* Cu2O in P43212, (101) surface, 7.0 Å film: vdW-DF2 (remark: doubtful: the cells may differ in a second way, such as a distortion that only some of them made, so their differences needn't come from the stated change) electron affinity 4.93 eV; vs lab value: Cu2O (Pn-3m): electron affinity = 3.1 eV (approximate value)
* YRh2Sn (100) surface in I4/mmm, #139, 6.7 Å thin film: r2SCAN meta-GGA mean distance to the nearest neighbour 2.743 Å, distance between the film's outermost nuclei 4.816 Å, shortest distance between two atoms 2.635 Å
* Ta5W3 in P4/mmm: r2SCAN meta-GGA lattice constant a 3.241 Å, lattice constant c 13.03 Å
* CaScSe2 in P4/mmm, #123, Hf_Ca defect, substituted fraction x = 1/8: r²SCAN+SOC density of states within about 0.4 eV of the Fermi level 0.402 states/eV per atom
* Mg5Y, (101)-oriented slab, ~13 Å thick ({301} of the parent tetragonal lattice), outermost Mg replaced by Ca: HSE06 hybrid DFT computed band gap 0.00 eV
* CsTe in Pbam, #55, Ba_Cs defect, Ba doping level: 25%: r2SCAN meta-GGA lattice constant a 6.274 Å, lattice constant b 11.84 Å, lattice constant c 4.787 Å, mean distance from the doped site to its 11 nearest neighbours 3.929 Å, change in volume per atom -3.987 %
* CaPdAgSi2 (100) surface in I-4m2, #119, 6.3 Å thin film: PET-OMAD-S (machine-learned potential) surface energy 1.15 J/m2
* MgZr2, (10-11) film, about 14 Å thick: DFT-LDA work function 4.01 eV
* Pd2Ag7 in P-31m, #162: DFT (PBEsol) volume 16.1 Å³/atom
* Ti3Ta2NbRu6 in P4mm, #99, W_Ta defect (site 2 of 2), substituted fraction x = 1/4: SevenNet-l3i5 (machine-learned potential) substitution energy 0.82 eV
* Mg3Cd2Zn3O8 in P3m1, neutral Zn vacancy (site 2 of 3), 48-atom cell, from the pure elements: DFT (PBEsol) defect formation energy 5.52 eV
* Pb6Sn2TeS3Se4 in Cm: SevenNet-0 (machine-learned potential) volume 29.3 Å³/atom
* Hf4Zr2C3O2 in C2, #5: HSE12s density of states within about 0.4 eV of the Fermi level 0.237 states/eV per atom, energy of mixing from Zr6C3O2 and Hf6C3O2 in the C2/m structure -3.401 meV/atom
* Zr6ON3 in R3, #146: r2SCAN meta-GGA volume 14.5 Å³/atom
* ZrCu3 in P63/mmc, (10-10) surface, 9.7 Å film: DFT (PBEsol) work function 3.80 eV
* CsCl-type CaPd in Pm-3m, #221, B_i^0 defect, Ca-rich case, periodic cell with 32 atoms: r²SCAN+rVV10 defect formation energy 1.52 eV
* MoPt in Pmma, #51: DFT-LDA density of states within about 0.2 eV of the Fermi level 0.733 states/eV per atom, mean Fermi velocity 3.699 10⁵ m/s
* Pd3Ge4 in R-3m, Cd substituting for Pd (next to 7 Ge and 1 Pd), 1 in 12: r2SCAN meta-GGA density of states within about 0.4 eV of the Fermi level 0.378 states/eV per atom
* Y2PtIn (110) surface in P4/mmm, #123, 12.5 Å thin film: HSE06 hybrid DFT computed band gap 0.00 eV
* Pt3Pd2, (110)-oriented slab, parent-cubic {100} orientation, thickness of about 8 Å, with replacement of the outermost palladium by nickel: HISS net moment 0.69 μB/atom
* Mn3ZnF8 in C222, #21, V_F^0 defect (site 3 of 3), 36-atom simulation cell: HLE17 (remark: not the ground state) net spin moment of the cell 43.99 μB, largest spin moment on one atom 4.727 μB
* Co8Cu in I4/mmm, (001) surface, 3.5 Å film: r2SCAN meta-GGA density of states within about 0.2 eV of the Fermi level 0.657 states/eV per atom, spin polarisation near the Fermi level -57.84 %, largest spin moment on one atom 2.003 μB
* Ca3Mg4 in I4/mmm, #139: vdW-DF-cx (remark: doubtful: it includes the strain energy of another functional's geometry) energy of formation -0.06 eV/atom
* CsRbMn2Br6 in P-6m2, #187: rSCAN (remark: not the ground state; doubtful: it includes the strain energy of another functional's geometry) energy of formation -1.67 eV/atom